[RPBE] CdCsSeTe2Y (Cmcm, orthorhombic): direction-averaged hole mass m_h (harmonic mean) = 0.440 mₑ
[r²SCAN] C2FTi3 (P-4m2, tetragonal), P substituting for C, substitution level 1/8: substitutional energy = -0.30 eV
[GGA-PBEsol] CNNb2 (Pm, monoclinic), B substituting for C (site 1 of 4), x_B = 12.5%: mean density of states in a window of roughly ±0.4 eV centred on E_F = 0.379 states/eV per atom
[optB88-vdW] MoS4W (Pmma, orthorhombic), free-standing 2D crystal, 3 monolayers: cleavage energy E_cl = 0.45 J/m²